Within r²SCAN, CsVO3 in Pbcm, orthorhombic is found to have a density of 3.97 g/cm³, an energy above competing phases of -24 meV/atom and a cohesive energy of 5.32 eV/atom.
Within r²SCAN, Lu8Y7MoO18(O2)7 in Cm, monoclinic (remark: the magnetic order is undecided) is found to have a magnetic moment of 0.02 μB/atom.
Hf3InC in Pm-3m was studied in r²SCAN, where its density equals 12.07 g/cm³, its cohesive energy equals 6.36 eV/atom and its states at Fermi level equals 0.409 per eV per atom.
Within r2SCAN+rVV10, YScAl(021) in Cmcm, orthorhombic is found to have a surface energy of 1.52 J/m2.
RaBe(PO4)F in Cc was studied in G0W0@r2SCAN, where its theoretical band gap by G0W0 equals 9.26 eV.
LiSnCl3 in R3c, rhombohedral was studied in r2SCAN+rVV10, where its magnetic moment equals 0.00 μB/atom.
Within RPA, on RPBE's structures, Ca2Pd3Au(0001) in R-3m, rhombohedral is found to have an adsorption energy of H in the RPA of -0.62 eV, an adsorption energy of CO in the RPA of -1.61 eV and an adsorption energy of H less that of CO in the RPA of 1.00 eV.
KNaSe in P4/nmm, tetragonal was studied in r2SCAN+rVV10, where its theoretical band gap equals 2.70 eV.
ordered CdTe0.8S0.2 in R3m, rhombohedral was studied in r²SCAN, where its theoretical band gap equals 0.72 eV.
ZnInAsSe in R3m, rhombohedral was studied in DD-r2SCANH with spin-orbit coupling, where its theoretical band gap equals 1.06 eV.
SrGd2O4 in Pnma, orthorhombic was studied in r2SCAN (on a learned potential's structures, which DFT didn't relax again where its forces were small, with any size correction from that potential's own relaxations) (remark: here with no correction for the supercell's size), where its migration barrier for O by vacancies along the easiest path equals 0.62 eV.
Within r²SCAN, Ba2Sn3O8 in C2/m, monoclinic is found to have a density of 5.98 g/cm³, an energy above competing phases of 46 meV/atom and a cohesive energy of 5.09 eV/atom.
Within r²SCAN, TaMnPt2(112) in I4/mmm, tetragonal is found to have a work function of 4.81 eV.
Within r²SCAN, ScPtAl5 in P4/mmm, tetragonal is found to have a density of 5.18 g/cm³, an energy above competing phases of 37 meV/atom, a cohesive energy of 4.63 eV/atom and a states at Fermi level of 0.29 per eV per atom.
Within r²SCAN, CuGa2AsTe2(100) in I-4m2, tetragonal is found to have a surface energy of 0.52 J/m2.
Within r2SCAN+rVV10, 2H-CdI2 is found to have a density-of-states mass of the electrons of 1.93 mₑ, a density-of-states mass of the holes of 5.07 mₑ, an electrons' least distance to the next band, among the states near their edge of 2.52 eV, an electron mass in the lightest direction of 0.43 mₑ, an electron mass in the heaviest direction of 1.08 mₑ and a distance from the electrons' edge to the other spin's of 0.00 eV.